Computed values

## HfNb3Mo2N6 (P3m1)
PBEsol+DMFT results
largest lasting moment of a d shell in the paramagnet: 0.147 μB
largest instantaneous moment of a d shell: 1.677 μB

## IrRhZnGa (F-43m, No. 216)
PBEsol+DMFT results
largest lasting moment of a d shell in the paramagnet: 0.008 μB
largest instantaneous moment of a d shell: 1.128 μB

## Cs2Ti2Te3Se (P1, No. 1)
PBEsol+DMFT results
remark: doubtful: the run may have ended in a false, metastable or unconverged electronic or spin state
largest lasting moment of a d shell in the paramagnet: 0.909 μB
largest instantaneous moment of a d shell: 1.682 μB

## Zr5FeSb3 (P6_3/mcm, No. 193), point defect Mn(Fe), 1/4 substitution
PBEsol+DMFT results
largest lasting moment of a d shell in the paramagnet: 1.304 μB
largest instantaneous moment of a d shell: 2.294 μB